Computed values

* AlN (aluminum nitride), carbon-gallium pair (C$_\text{N}$–Ga$_\text{Al}$), charge -1, C3v symmetry, atom: the defect's C, with 3 Al and 1 Ga as neighbours: HSE06 at r²SCAN's lattice single-atom (Einstein) wavenumber (stiffest axis, with all other atoms held) 779 cm-1
* A-type La$_{2}$O$_{3}$, silicon-hydrogen pair (Si$_\text{La}$–H$_\text{i}$), charge -2, C1 symmetry, atom: the defect's Si, with 3 O and 1 La as neighbours: r²SCAN (remark: the structure may be metastable in r2SCAN) single-atom (Einstein) wavenumber (stiffest axis, with all other atoms held) 494 cm-1, single-atom (Einstein) wavenumber (middle axis, with all other atoms held) 468 cm-1, single-atom (Einstein) wavenumber (softest axis, with all other atoms held) 359 cm-1
* c-BN, carbon-vacancy pair (C$_\text{N}$–V$_\text{B}$), charge -1, nearly C3v symmetry, atom: the defect's C, with 3 B as neighbours: PBEsol at r²SCAN's lattice single-atom (Einstein) wavenumber (stiffest axis, with all other atoms held) 967 cm-1
* zinc-blende SiC, interstitial carbon, 3C polytype, charge 0, D2d symmetry, atom: the defect's C, with 1 C and 2 Si as neighbours: r²SCAN (remark: the ground state's spin is unsure) single-atom (Einstein) wavenumber (stiffest axis, with all other atoms held) 1067 cm-1, single-atom (Einstein) wavenumber (middle axis, with all other atoms held) 926 cm-1, single-atom (Einstein) wavenumber (softest axis, with all other atoms held) 328 cm-1